Simulation summary

formula	space group	case	method	remark	result
Pd5Ag7Sn3Sb	Pm	Pb_{Ag} center (site 6 of 7), 1 of 14 replaced	r²SCAN	-	lattice constant a 5.976 Å; b 4.717 Å; lattice constant c 10.23 Å; doped-site bond distance d_avg, averaged over the 12 nearest neighbours 3.028 Å; volume change per atom 2.360 %
PbBrI	Pnma	-	r²SCAN	-	E_f -1.05 eV per atom
Mg12W6O29N	Cm	-	HSE06	-	lattice constant a 10.10 Å; b 11.37 Å; lattice constant c 10.04 Å
LaAu2ZnGa	I-4m2	Ni_{Au} center, 1 of 10 replaced	PBEsol	-	substitution energy E_sub 0.42 eV
Sr3CaAu2Zn6	Pm	-	LDA	-	DOS near EF (about ±0.4 eV) 0.600 states/eV per atom
Mo6PtNi	P4/mmm	Nb_{Mo} center (next to 8 Mo and 4 Ni), 1 of 24 replaced	r2SCAN+SOC	-	DOS near EF (about ±0.4 eV) 0.872 states/eV per atom
IrPTe	P2_13	-	SG4	-	electron band mass 0.60 m₀
AcHO2	P21	(100) surface, 17.0 Å film	PBEsol	-	electron affinity (EA) 1.31 eV
Hf3Ti2W3C4	P3m1	-	r²SCAN	-	lattice constant a 3.123 Å; lattice constant c 19.83 Å
Ba2AgIn7	C222	Zn_{In} center (site 1 of 5), 1 of 21 replaced	r²SCAN	-	substitution energy E_sub 0.31 eV
In2Al2AsSb3	Pm	neutral As-on-Al antisite (next to 1 As and 3 Sb), 32-atom cell, from the pure elements	r2SCAN+rVV10	-	formation energy 1.77 eV
Pd4Au5	-	thin (001)-oriented layer, film thickness ~12 Å, {100}-oriented with respect to the parent cubic axes	HSE06	-	DOS near EF (about ±0.2 eV) 0.339 states/eV per atom
SrO2	Immm	(110) surface, 9.1 Å film	HISS	-	ionization potential (IP) 5.54 eV
TaCoAl5	P4/mmm	Ir_{Co} center, 1 of 4 replaced	TM	doubtful: it includes the strain energy of another functional's geometry	substitution energy E_sub -0.52 eV
PoO2	Fm-3m	-	N12-SX	-	calculated bandgap 2.86 eV
Hf2WTiO8	Immm	-	PBEsol	-	DOS near EF (about ±0.4 eV) 0.467 states/eV per atom; spin polarization near the Fermi level 55.09 %; G_VRH 88.99 GPa; Young's modulus (Voigt–Reuss–Hill average) 236.2 GPa; largest local magnetic moment (spin contribution) 0.767 Bohr magnetons; isotropic Poisson ratio (VRH) 0.327